Simulation summary

| compound | symmetry | system | method | remark | result |
|---|---|---|---|---|---|
| ZrO2 | Pca21 | +0.8% uniaxial strain along [001] | MACE-MPA-0 (machine-learned potential) | - | strain-induced change in total energy 0.752 meV atom⁻¹; stress along the uniaxial loading direction (positive for tension) 2.548 GPa |
| Cd5Hg3S7Se | R3m | +4.5% uniaxial strain along [0001] | PET-OMat-S (machine-learned potential) | - | cell volume per atom 27.4 A^3/atom |
| TaPb2ScO6 | Pmm2, #25 | [100] axis strained uniaxially by -1% | GGA-PBE | - | electron effective mass m* 0.35 m0 |
| Al5GaP3As3 | Cm, #8 | - | GGA-PBE | - | a 20.64 Å; unit cell dimension b 3.973 Å; lattice parameter c 6.881 Å; theoretical density 3.261 g/cm³; mean NN distance 2.411 Å; interaxial angle β in the conventional cell 109.5 deg |
| calcium diiodide (CaI2) | - | 2D form | vdW-DF-cx | - | ionisation energy 6.47 eV |
| Ga2AlN3 | Imm2 | - | GGA-PBE | - | bulk modulus B0 178 GPa |
| Cd2CrGe2 | Imm2 | - | PET-OMat-S (machine-learned potential) | without LO-TO splitting | highest optical phonon frequency at Γ 197 cm-1 |
| HfTaNi | Amm2 | - | GGA-PBE | - | cell volume per atom 17.0 A^3/atom |
| NaMgNdHg | F-43m | +1% uniaxial strain along [001] | SevenNet-l3i5 (machine-learned potential) | not the ground state | cell volume per atom 27.1 A^3/atom |
| Pb3La5 | P63/mcm, #193 | biaxially strained by -1.2% in the (0001) plane | GGA-PBE | - | N(E) within ~0.4 eV of EF 1.038 states/eV per atom; strain-induced change in total energy 3.149 meV atom⁻¹; average in-plane stress (tensile positive) -1.206 GPa |
| MoSTe | - | 2D form, strained +1% along both in-plane axes | GGA-PBE | doubtful | ionisation energy 4.35 eV |
| zinc pyroarsenate (Zn2As2O7) | C2/m, #12 | [010] axis strained uniaxially by +2% | MS2 | - | computed band-gap energy 2.28 eV |